{"compound": "Sr3Se2S", "space_group": "Immm, orthorhombic", "system": "(103) surface plane, outermost layer Sr3Se2S, subsurface Sr3Se2S", "method": "r²SCAN+rVV10", "outer atoms move out from slab middle (Sr) [Å]": -0.07, "outer atoms move out from slab middle (Se) [Å]": 0.05, "outer atoms move out from slab middle (S) [Å]": -0.05}
{"compound": "Sr6Si2O", "space_group": "P2_1/c, monoclinic", "system": "(10-1) surface plane, outermost layer Sr, subsurface Sr and Sr", "method": "r²SCAN", "outer atoms move out from slab middle (Sr) [Å]": 0.01}
{"compound": "nickel vanadium oxide (NiV2O6)", "space_group": "C2/c, monoclinic", "system": "(110) surface plane, outermost layer O (out of VO2), subsurface VO (out of VO2) and O, from the bulk band edges", "method": "r²SCAN+U", "electron affinity [eV]": 5.94}
{"compound": "SrZnTi2O6", "space_group": "C2/c", "system": "(001) surface, ending in half a plane of O over half a plane of O, Ti, O, SrZn, O, Ti, 2 O, 2 O and Ti", "method": "r²SCAN", "outer atoms move out from slab middle (O) [Å]": -0.95}
{"compound": "(GaxY1−x)2O3 (x = 0.75)", "space_group": "C2/m, monoclinic", "system": "random substitutional alloy", "method": "HSE06", "remark": "The cell didn't keep the structure that is given, since its atoms lie 0.33 Å (rms) from their sites, so its values are those of a distorted form", "theoretical band gap [eV]": 4.19}
{"compound": "zinc-blende CdTe", "space_group": "F-43m", "system": "F on Te's site", "method": "HSE06", "metastable transition level above valence band (0/-1) [eV]": 0.98, "metastable transition level below conduction band (0/-1) [eV]": 0.53}
{"compound": "YVO4", "space_group": "Cmcm", "system": "Mg on Y's site", "method": "r²SCAN with HSE06 band edges", "transition level above valence band (+1/0) [eV]": 0.98, "transition level below conduction band (+1/0) [eV]": 3.90, "transition level above valence band (0/-1) [eV]": 1.09, "transition level below conduction band (0/-1) [eV]": 3.79}
{"compound": "Ti9O2N4", "space_group": "P-3c1, trigonal", "system": "(11-23) surface plane, outermost layer a half-occupied layer of O2N4, subsurface 9 Ti", "method": "r²SCAN", "outer atoms move out from slab middle (N) [Å]": -0.26, "outer atoms move out from slab middle (O) [Å]": -0.23}